Simulation summary

rev-vdW-DF2 predicts that hexagonal GeSb2Te4 [R-3m] has a calculated VBM–CBM gap of 0.2 eV.

DFT (PBE) gives tetragonal Tl$_{2}$CdGeTe$_{4}$ [I$\bar{4}$2m] (+1% uniaxial strain parallel to [001]) a calculated VBM–CBM gap of 0.4 eV.

r2SCAN meta-GGA predicts that Mg2CdIn2SiO8 [Cm] (-1.6% biaxial strain in the (001) plane) has a calculated VBM–CBM gap of 2.1 eV.

B3LYP gives thortveitite-type Y$_{2}$Si$_{2}$O$_{7}$ a calculated VBM–CBM gap of 6.9 eV.

PBE+D3(BJ) predicts that trigonal CaHg$_{2}$SnO$_{5}$ [P3m1] has a calculated VBM–CBM gap of 0.0 eV.

DFT (PBE) gives orthorhombic MgCd$_{3}$S$_{4}$ [Amm2] (-1.5% uniaxial strain parallel to [001]) a calculated VBM–CBM gap of 1.5 eV.

TPSS gives trigonal NbPCl [P3m1] a calculated VBM–CBM gap of 0.0 eV.

HSE06@PBE gives trigonal HfZr$_{3}$S$_{7}$Se [P3m1] (under an applied pressure of 4.5 GPa) a calculated VBM–CBM gap of 0.9 eV.